We ran r2SCAN+rVV10 on the C40 TaGe₂(101̄0)/hcp Os(0001) interface, fit 4 and found that its work of interfacial separation is 3.90 J m⁻², its shortest interatomic distance across the interface is 2.49 Å and its work function of the film minus that of the substrate is -1.44 eV.

When the bcc Nb(110)/tetragonal Li₂CN₂(101) interface is calculated with r2SCAN+rVV10 (remark: this method failed a lab check: work of separation), the work of interfacial separation is 0.636 J m⁻².

When Pnma MoGe2(100) on Cmcm NbB(001) is calculated with r2SCAN+rVV10, the work of interfacial separation is 3.93 J m⁻², the shortest interatomic distance across the interface is 2.19 Å and the work function of the film minus that of the substrate is 1.46 eV.

We ran r2SCAN+rVV10 on the palmierite-type Ba₃P₂O₈(0001)/hexagonal MoTe₂(0001) interface and found that its work of interfacial separation is 0.281 J m⁻², its shortest interatomic distance across the interface is 3.54 Å and its potential step due to the interface dipole is -0.509 eV.

When the cubic Si(110)/rhombohedral AgInO₂(011̄2) interface is calculated with r2SCAN+rVV10, the work of interfacial separation is 2.39 J m⁻², the shortest interatomic distance across the interface is 1.62 Å and the potential step due to the interface dipole is 0.780 eV.

We ran r2SCAN+rVV10 on the MAX-phase Zr₂InN(0001)/hexagonal Pt₂B(0001) interface and found that its work of interfacial separation is 5.18 J m⁻², its shortest interatomic distance across the interface is 2.63 Å and its work function of the film minus that of the substrate is -0.844 eV.

We ran r2SCAN+rVV10 on Pm-3m YAg(110) on Fm-3m TiC(100) and found that its work of interfacial separation is 2.48 J m⁻², its shortest interatomic distance across the interface is 2.25 Å and its work function of the film minus that of the substrate is -1.21 eV.

We ran r2SCAN+rVV10 on the cubic TaC(100)/tetragonal Ga₂AsP(100) [zincblende (110)] interface, fit 3 (remark: this method failed a lab check: work of separation) and found that its work of interfacial separation is 0.910 J m⁻².

We ran r2SCAN+rVV10 on the CaFe2O4-type SrY₂O₄(001)/cubic TlBr(110) interface and found that its work of interfacial separation is 0.673 J m⁻², its shortest interatomic distance across the interface is 2.41 Å and its potential step due to the interface dipole is -0.575 eV.

We ran r2SCAN+rVV10 on Pm-3n W(111) on P-3m1 BaMg2Sb2(0001) (remark: this method failed a lab check: work of separation) and found that its work of interfacial separation is 2.49 J m⁻².

We ran r2SCAN+rVV10 on the ZrSi2-type HfGe₂(010)/orthorhombic MgTi₂O₅(001) interface (remark: this method failed a lab check: work of separation) and found that its work of interfacial separation is 1.64 J m⁻².

When the rock-salt CdO(100)/orthorhombic MoO₃(100) interface is calculated with r2SCAN+rVV10, the work of interfacial separation is 0.423 J m⁻², the shortest interatomic distance across the interface is 2.52 Å and the potential step due to the interface dipole is -1.89 eV.

We ran r2SCAN+rVV10 on the cubic CdTe(111)B/monoclinic Lu₂SiO₅(111̄) interface and found that its work of interfacial separation is 0.853 J m⁻², its shortest interatomic distance across the interface is 2.21 Å and its potential step due to the interface dipole is 1.18 eV.

We ran r2SCAN+rVV10 on the perovskite YScO₃(100)/monoclinic ZrSe₃(001) interface and found that its work of interfacial separation is 0.458 J m⁻², its shortest interatomic distance across the interface is 3.18 Å and its potential step due to the interface dipole is 0.245 eV.

We ran r2SCAN+rVV10 on the tetragonal TaO₂(100)/α-BiNbO₄(010) interface (remark: this method failed a lab check: work of separation) and found that its work of interfacial separation is 0.828 J m⁻².

We ran r2SCAN+rVV10 on the fcc Pb(100)/tetragonal Ca₃BN₃(110) interface (remark: this method failed a lab check: work of separation) and found that its work of interfacial separation is 0.772 J m⁻².